CH2C adsorbed on Ir(111) precovered with 3.9 C per nm², 1.03 nm² cell / rev-vdW-DF2 (remark: the search may have missed a lower arrangement of the layer) / total net Bader charge summed over the adsorbate atoms -0.27 e / adsorption-induced work function shift Δφ -0.39 eV / maximum harmonic vibrational wavenumber of the adsorbate 3098 1/cm
Pt(MeCp)Me3 adsorbed on bare rutile TiO2(110), molecular adsorption, coverage 0.87 nm⁻² / r2SCAN+rVV10 / q_ads (Bader, net) 0.09 e / adsorption-induced change in vacuum level, ΔE_vac -0.93 eV
CH2N adsorbed on the Al-terminated NiAl(100) surface / rev-vdW-DF2 / total net Bader charge summed over the adsorbate atoms -2.04 e / Δφ on adsorption at 1.0 nm² per adsorbate -0.01 eV / maximum harmonic vibrational wavenumber of the adsorbate 2929 1/cm
atomic I on Si-terminated tetragonal WSi2(112) with 5.6 I per nm² preadsorbed, lateral cell area: 1.24 nm² / rev-vdW-DF2 (remark: the surface itself rearranges; the layer rearranges into a higher form than its reference, and a lower one may exist; the layer has a lower arrangement that the search missed; may include a further rebuilding of the surface) / total net Bader charge summed over the adsorbate atoms -0.42 e / adsorption-induced work function shift Δφ -0.13 eV / maximum harmonic vibrational wavenumber of the adsorbate 132 1/cm
N(CH3)2 on Si-terminated NbSi2(10-12) with 5.9 N atoms per nm² preadsorbed, lateral cell area: 1.53 nm² / rev-vdW-DF2 (remark: the surface itself rearranges; the layer has a lower arrangement that the search missed) / total net Bader charge summed over the adsorbate atoms -0.69 e / adsorption-induced work function shift Δφ -0.40 eV / maximum harmonic vibrational wavenumber of the adsorbate 3063 1/cm
CH3O adsorbed on the Mo(321) surface precovered with 3.0 × 10^14 (CH3)3CN/cm², lateral cell area: 1.67 nm² / rev-vdW-DF2 (remark: the layer has a lower arrangement that the search missed; the search may have missed a lower arrangement of the layer) / total net Bader charge summed over the adsorbate atoms -0.62 e / adsorption-induced work function shift Δφ -0.08 eV / maximum harmonic vibrational wavenumber of the adsorbate 2975 1/cm
CH3 on Si-terminated NiSi2(111) with 15.6 Ni atoms per nm² preadsorbed, lateral cell area: 1.15 nm² / rev-vdW-DF2 / total net Bader charge summed over the adsorbate atoms -0.18 e / adsorption-induced work function shift Δφ -0.04 eV / maximum harmonic vibrational wavenumber of the adsorbate 3049 1/cm
BF3 adsorbate on a clean In0.5Ga0.5As(110) substrate, molecular adsorption, coverage 0.69 nm⁻² / r2SCAN+rVV10 (remark: the alloy is an ordered stand-in) / q_ads (Bader, net) -0.37 e / adsorption-induced change in vacuum level, ΔE_vac 0.34 eV
Rh(CH2CHCH) adsorbed on Rh(100) / rev-vdW-DF2 / total net Bader charge summed over the adsorbate atoms -0.12 e / Δφ on adsorption at 1.16 nm² per adsorbate -0.59 eV / maximum harmonic vibrational wavenumber of the adsorbate 3083 1/cm
trisilylamine adsorbed on a free monolayer of WSe2, molecular adsorption, coverage 0.66 nm⁻² / r2SCAN+rVV10 / q_ads (Bader, net) -0.01 e / adsorption-induced change in vacuum level, ΔE_vac -0.01 eV
Ni(CH2CHCH2) adsorbed on Ni-terminated δ-Ni2Si(100) (axes b < a < c) precovered with 8.6 SiCl per nm², 1.05 nm² cell / rev-vdW-DF2 (remark: the layer rearranges into a lower form than its reference) / total net Bader charge summed over the adsorbate atoms 0.63 e / adsorption-induced work function shift Δφ -1.46 eV / maximum harmonic vibrational wavenumber of the adsorbate 3119 1/cm
adsorbed AlH(CH3) on RhAl(110) (mixed Al/Rh termination, CH2CHCH2 precoverage 3.0 nm⁻²), lateral cell area: 1.01 nm² / rev-vdW-DF2 / total net Bader charge summed over the adsorbate atoms 0.78 e / adsorption-induced work function shift Δφ -0.17 eV / maximum harmonic vibrational wavenumber of the adsorbate 3001 1/cm
SiH3(NiPr2) adsorbate on a clean GaN(10-10) substrate, molecular adsorption, coverage 1.01 nm⁻² / r2SCAN+rVV10 (remark: at best metastable, as a reacted form is lower in r2SCAN+rVV10) / q_ads (Bader, net) 0.09 e / adsorption-induced change in vacuum level, ΔE_vac -1.34 eV
CH2CH2I adsorbed on the Ru(0001) surface precovered with 2.0 × 10^14 CH2CHCHCH2/cm², lateral cell area: 1.02 nm² / rev-vdW-DF2 (remark: an adsorbed state may be short-lived) / total net Bader charge summed over the adsorbate atoms -0.26 e / adsorption-induced work function shift Δφ -0.27 eV / maximum harmonic vibrational wavenumber of the adsorbate 3010 1/cm
N(CH3)2-precovered (2.7 nm⁻²), Si-terminated CoSi2(111) with adsorbed Co(CO)4, lateral cell area: 1.12 nm² / rev-vdW-DF2 / total net Bader charge summed over the adsorbate atoms -1.48 e / adsorption-induced work function shift Δφ 0.78 eV / maximum harmonic vibrational wavenumber of the adsorbate 1991 1/cm
atomic O adsorbed on Ru/Si-terminated CsCl-type RuSi(110) precovered with 10.3 O per nm², lateral cell area: 0.97 nm² / rev-vdW-DF2 (remark: the surface itself rearranges; the layer rearranges into a lower form than its reference; may include a further rebuilding of the surface) / total net Bader charge summed over the adsorbate atoms -1.49 e / adsorption-induced work function shift Δφ 0.06 eV / maximum harmonic vibrational wavenumber of the adsorbate 549 1/cm
SiH3CH3 adsorbate on the silicon-terminated (110) face of Mo3Si already covered by 17.7 additional silicon atoms per square nanometer, lateral cell area: 1.35 nm² / rev-vdW-DF2 (remark: the search may have missed a lower arrangement of the layer) / total net Bader charge summed over the adsorbate atoms -0.03 e / adsorption-induced work function shift Δφ -0.14 eV / maximum harmonic vibrational wavenumber of the adsorbate 3023 1/cm
PH2 adsorbed on Al-terminated Ni2Al3(10-11) / rev-vdW-DF2 / total net Bader charge summed over the adsorbate atoms -0.82 e / Δφ on adsorption at 1.21 nm² per adsorbate -0.11 eV / maximum harmonic vibrational wavenumber of the adsorbate 2314 1/cm
Ta(CH3O)5(NH) adsorbate on an ε-TaN(10-11) slab with N termination / rev-vdW-DF2 / total net Bader charge summed over the adsorbate atoms -1.45 e / Δφ on adsorption at 1.96 nm² per adsorbate -0.53 eV / maximum harmonic vibrational wavenumber of the adsorbate 3310 1/cm
chlorine atom adsorbed on Co/Si-terminated CoSi (100) at a PF3 precoverage of 4.3 per nm², lateral cell area: 1.17 nm² / rev-vdW-DF2 / total net Bader charge summed over the adsorbate atoms -0.62 e / adsorption-induced work function shift Δφ 0.03 eV / maximum harmonic vibrational wavenumber of the adsorbate 263 1/cm
oxygen atom adsorbed on Al/Co-terminated CoAl (110) at a CO precoverage of 6.6 per nm², lateral cell area: 0.91 nm² / rev-vdW-DF2 / total net Bader charge summed over the adsorbate atoms -1.49 e / adsorption-induced work function shift Δφ 0.09 eV / maximum harmonic vibrational wavenumber of the adsorbate 536 1/cm
C2H5-precovered (2.9 nm⁻²), Al-terminated Al3Ta(110) with adsorbed TaF4, lateral cell area: 1.4 nm² / rev-vdW-DF2 / total net Bader charge summed over the adsorbate atoms -1.81 e / adsorption-induced work function shift Δφ -0.03 eV / maximum harmonic vibrational wavenumber of the adsorbate 474 1/cm
AlCl4 adsorbed on Al/Cu-terminated η2-CuAl(001) (axes b < c < a) / rev-vdW-DF2 (remark: some starts fell apart, so it may be short-lived) / total net Bader charge summed over the adsorbate atoms -1.26 e / Δφ on adsorption at 1.23 nm² per adsorbate 0.42 eV / maximum harmonic vibrational wavenumber of the adsorbate 344 1/cm
phenol adsorbed on bare Si(100), with buckled dimers (p(2×2)), coverage 0.85 per nm², intact / r2SCAN+rVV10 (remark: some Bader basins are ill defined) / q_ads (Bader, net) -2.33 e
acetylacetone (enol) adsorbed on bare amorphous Al2O3, molecular adsorption, coverage 0.90 nm⁻² / r2SCAN+rVV10 (remark: one small patch, and a learned potential made the glass; at best metastable, as a reacted form is lower in r2SCAN+rVV10) / q_ads (Bader, net) -0.31 e / adsorption-induced change in vacuum level, ΔE_vac -0.88 eV
cyclo[C(CH3)N(CH3)SiHN(CH3)] on the Ni/Si-terminated NiSi (010) facet (axis convention b < a < c) / rev-vdW-DF2 / total net Bader charge summed over the adsorbate atoms -0.83 e / Δφ on adsorption at 1.16 nm² per adsorbate -1.10 eV / maximum harmonic vibrational wavenumber of the adsorbate 3031 1/cm
Mo(CO)6 adsorbed on bare monoclinic HfO2(001), coverage 0.95 per nm², intact / r2SCAN+rVV10 (remark: the surface is metastable, as it has a lower form; a bond of the surface opens) / q_ads (Bader, net) -0.14 e / adsorption-induced change in vacuum level, ΔE_vac 0.38 eV
SiMe4 adsorbed on fluorinated bixbyite Y2O3(111), with 3.1 bridging F per nm², molecular adsorption, coverage 0.52 nm⁻² / r2SCAN+rVV10 / q_ads (Bader, net) 0.00 e / adsorption-induced change in vacuum level, ΔE_vac -0.24 eV
MoCl5 adsorbed on Ge(100)-(2×1), with one Cl on each dimer atom, coverage 0.78 per nm², intact / r2SCAN+rVV10 / q_ads (Bader, net) 0.00 e / adsorption-induced change in vacuum level, ΔE_vac 0.16 eV / absolute value of the Hirshfeld magnetic moment on the adsorbate 1.00 μ_B